DFT results

With DFT-LDA, we obtain for zinc-blende ZnSe a heat of formation of -0.67 eV atom⁻¹. Measurements on it find a formation enthalpy of -170.3 kJ/mol.
Calculations on NaBaP3O9 (P212121) with RPBE yield a heat of formation of -2.28 eV atom⁻¹.